At the DFT-r2SCAN level, Zr4Al3C6 (P63/mmc) shows an interband part of Im ε(ω) at a photon energy of 3 eV of 7.5 and an interband part of Im ε(ω) at a photon energy of 5 eV of 9.0. At the DFT-r2SCAN level, Ti4Co7Sn6 (R-3m) shows an avg. Bader charge (Ti) of 1.32 e, an avg. Bader charge (Co) of -0.49 e and an avg. Bader charge (Sn) of -0.31 e. According to r2SCAN+U, Co2F6Ni (P4_2/mnm) has a Bader volume averaged over Ni sites of 8.8 Å3, a Bader volume averaged over Co sites of 9.2 Å3 and a Bader volume averaged over F sites of 12.7 Å3. At the DFT-r2SCAN level, Cs2F4O2Re (C2/m) shows an absolute local spin moment on Re including SOC of 0.42 μB and a total spin moment (SOC included) of 0.98 μB per formula unit. At the DFT-r2SCAN level, Mn3SiTi2 (P6_3/mmc) shows an interband part of Im ε(ω) at a photon energy of 0.5 eV of 57, an interband part of Im ε(ω) at a photon energy of 0.75 eV of 45, an interband part of Im ε(ω) at a photon energy of 1 eV of 46, an interband part of Im ε(ω) at a photon energy of 1.25 eV of 40, an interband part of Im ε(ω) at a photon energy of 1.5 eV of 35 and an interband part of Im ε(ω) at a photon energy of 2 eV of 25. At the r2SCAN+rVV10 shifted to the HSE06 gap level, Te3Y2 (P2_1/m) shows a 589 nm refractive index along an indicatrix axis inclined at 33° to a of 3.36, a 589 nm refractive index for polarization 45° off the c-axis of 3.51 and a refractive index along the b axis at 589 nm of 3.76. According to r2SCAN+rVV10 shifted to the HSE06 gap, Cr2MgS4 (P-3m1) has a computed offset of the absorption onset above the band gap of 0.88 eV, a direct absorption edge (α = 10 μm⁻¹) of 2.51 eV, a direct contribution to the absorption coefficient at 589 nm of 0.00 per μm and an ideal solar cell efficiency for a 0.5 μm thick absorber with direct absorption only of 8.2 %. At the DFT-r2SCAN level, B2Rh3Tm (P6/mmm) shows an interband part of Im ε(ω) at a photon energy of 0.5 eV of 52, an interband part of Im ε(ω) at a photon energy of 0.75 eV of 36, an interband part of Im ε(ω) at a photon energy of 1 eV of 28, an interband part of Im ε(ω) at a photon energy of 1.25 eV of 25, an interband part of Im ε(ω) at a photon energy of 1.5 eV of 24 and an interband part of Im ε(ω) at a photon energy of 2 eV of 15. At the DFT-r2SCAN level, alpha-AlH8KN4 shows an electron effective mass m* of 0.50 m_0. At the r2SCAN+rVV10 shifted to the HSE06 gap level, Bi2IS4Sb (C2/m) shows a 589 nm refractive index for polarization 11° off the c-axis of 4.06, a refractive index along the b axis at 589 nm of 4.88 and a 589 nm refractive index along an indicatrix axis inclined at 13° to a of 4.86. According to r2SCAN+rVV10, InLaMnSe3 (Pnma) has a Bader volume averaged over La sites of 22.1 Å3, a Bader volume averaged over Mn sites of 13.8 Å3, a Bader volume averaged over In sites of 27.7 Å3 and a Bader volume averaged over Se sites of 32.5 Å3. According to r2SCAN+rVV10, CuNiTe2 (P-4m2) has a magnitude of the Ni quadrupole coupling constant of 11.2 MHz, a frequency of the uppermost Ni NQR line of 5.58 MHz, a principal component of the electric field gradient at the tellurium site of -12.3 ×10²¹ V/m² and an EFG asymmetry parameter η at the Te site of 0.10.